Computed values

Bi$_{2}$ScYO$_{8}$ (No. 3)
functional: MACE-MPA-0 (machine-learned potential)
formation energy: -2.13 eV/atom

HgSnS (Pmn21)
functional: DFT (PBEsol)
remark: doubtful
mean electronic relative permittivity: 16.09
long-wavelength refractive index (mean over directions): 4.011

BeNaSb (No. 194)
functional: r2SCAN+D3(BJ)
mean electronic relative permittivity: 8.714
long-wavelength refractive index (mean over directions): 2.952

SnPt$_{2}$Ti$_{2}$Si (No. 115)
functional: hybrid DFT (HSE06)
remark: doubtful: it includes the strain energy of another functional's geometry
energy of mixing from TiPtSn and TiPtSi in the F-43m structure: 27.00 meV/atom

rutile RuO$_{2}$, +1% [100] uniaxial strain
functional: DFT (r2SCAN)
electrons' mean free path at 300 K: 5.415 nm

TaLi$_{3}$S$_{3}$Te (No. 160)
functional: DFT-LDA
bulk modulus: 11 GPa

Ga$_{4}$Au$_{3}$Ag$_{3}$Ca$_{2}$ (No. 44)
functional: PET-MAD-S 1.6 (machine-learned potential)
bulk modulus: 79 GPa

Zr2TiS3H3Cl3 (Cm)
functional: r2SCAN+D3(BJ)-ATM
volume: 16.3 Å³/atom

Al$_{4}$P$_{2}$AsSb (No. 38)
functional: PBEsol on HSE06 bands + spin-orbit coupling
electron mobility at 300 K (mean over directions): 697.6 cm²/(V s)
electron mobility at 300 K (in the strained plane, on average): 563.0 cm²/(V s)
electron mobility at 300 K (normal to the strained plane): 966.8 cm²/(V s)
hole mobility at 300 K (mean over directions): 330.8 cm²/(V s)
hole mobility at 300 K (in the strained plane, on average): 399.5 cm²/(V s)
hole mobility at 300 K (normal to the strained plane): 193.3 cm²/(V s)

NiPtSi$_{4}$ (No. 166)
functional: PET-OMat-S (machine-learned potential)
remark: without LO-TO splitting
highest zone-center phonon frequency: 361 cm-1

La3GeS2 (P-3m1)
functional: PET-OMAD-S (machine-learned potential)
elastic constant C44: 45.36 GPa
Poisson's ratio (Hill average): 0.364
longitudinal speed of sound in a polycrystal: 4.137 km/s
transverse speed of sound in a polycrystal: 1.913 km/s
elastic Debye temperature: 215.2 K

IrW$_{3}$ (No. 223)
functional: optB88-vdW
lowest optical phonon at the zone centre (negative if imaginary): 79.42 cm⁻¹